DFT results

Calculations on a gain peak (mostly the O-H stretch of weakly hydrogen-bonded OH bonded to Si) in the infrared difference spectrum (after less before, reacting groups only, field normal to the surface, 20 cm-1 line width) of the step O-H* + SiMe3(NMe2) → O-SiMe3* + HNMe2 on α-cristobalite SiO2(101) surface with 4.9 single silanol groups per nm² (1.6 nm² cell) with r2SCAN+rVV10 (remark: not checked against measurements; the product may have lower forms) yield an IR intensity gain per cell, expressed as a single line of equal peak height of 71 km/mol. With r2SCAN+rVV10, we obtain for a gain peak (mostly the Si-H stretch of SiH bonded to three Si) in the infrared difference spectrum (after less before, reacting groups only, field normal to the surface, 20 cm-1 line width) of the step BCl3(g) → BCl2* + Cl* (at two bonded surface atoms (bare Si and bare Si)) on Si(110) with adsorbed H covering the rest of the surface (1.3 nm² cell) (remark: not checked against measurements; the product may have lower forms) an IR intensity gain per cell, expressed as a single line of equal peak height of 14 km/mol.